formula	space group	case	theory	remark	result
cubic perovskite CsHgF$_{3}$	-	-1.2% biaxial strain in the (111) plane	DFT (LDA)	doubtful	directional harmonic mean hole mass ⟨1/m$_{h}$*⟩⁻¹ 0.739 mₑ
Hg2Mg3S2Te3	Imm2	-	DFT-PBEsol	-	directional harmonic mean hole mass ⟨1/m$_{h}$*⟩⁻¹ 0.209 mₑ; Voigt–Reuss–Hill shear modulus 13.84 GPa; VRH-averaged elastic modulus E 37.60 GPa; Poisson's ratio from the Hill-averaged bulk and shear moduli 0.359; v$_{L}$ (polycrystal) 3.462 km/s
GaAl$_{2}$B$_{2}$As$_{5}$	R3m, rhombohedral	-	HLE17	-	directional harmonic mean hole mass ⟨1/m$_{h}$*⟩⁻¹ 0.186 mₑ
trigonal SSeTe4Zn6	P3m1, #156	-	DFT-PBEsol	-	directional harmonic mean hole mass ⟨1/m$_{h}$*⟩⁻¹ 0.233 mₑ; Voigt–Reuss–Hill shear modulus 24.81 GPa; VRH-averaged elastic modulus E 64.67 GPa; c$_{11}$ 88.95 GPa; c$_{12}$ 40.16 GPa